DFT results

| formula | space group | method | remark | result |
|---|---|---|---|---|
| AgAu3Al | Cm | EAM (force field) | doubtful: it relaxed to a cell whose proportions differ from the given one's by over 8% | shear modulus (Hill average) 28.83 GPa; Young's modulus (Hill average) 80.72 GPa; highest zone-centre vibration of the computed cell 229.2 cm⁻¹; energy of mixing from Au4Al and Ag4Al in the I4/m structure -32.95 meV/atom; Poisson's ratio (Hill average) 0.400; longitudinal speed of sound in a polycrystal 3.476 km/s |
| Pd₂ZnAl | Fm3̄m | r²SCAN | - | density of states within about 0.4 eV of the Fermi level 0.353 states/eV per atom; highest zone-centre vibration of the computed cell 288.2 cm⁻¹ |